According to ωB97M-V//ωB97X-D3(BJ), the gas-phase dissociative ionization e⁻ + InMe2(NH2) → InMe2⁺ + NH2 + 2 e⁻ (remark: not checked against measurements) has a thermochemical reaction threshold ΔE(0 K) of 9.12 eV. According to ωB97M-V//ωB97X-D3(BJ), the gas-phase dissociative ionization e⁻ + CuCp(py) → CuCp⁺ + pyridine + 2 e⁻ (py: pyridine) (remark: not checked against measurements) has a thermochemical reaction threshold ΔE(0 K) of 9.04 eV.